Within r2SCAN ΔSCF on r2SCAN+rVV10 geometries, a C atom (in C6H17HfN2O; bonded to 3 H and C; one of 2 alike) of the adsorbed product of the step O-Hf(NEtMe)3* + H2O → O-Hf(NEtMe)2(OH)* + HNEtMe (earlier: Hf(NEtMe)4 binds at O-H and loses NEtMe as HNEtMe) on a-HfO2 with OH coverage of 6.7 nm⁻² (coverage 0.84 per nm²) (remark: its lab check passed, but had no case like this; one small patch, and a learned potential made the glass; the product may have lower forms) is found to have a C 1s binding energy (referenced to the vacuum level of the adsorbate-free surface, calibrated to one measured line) of 289.13 eV.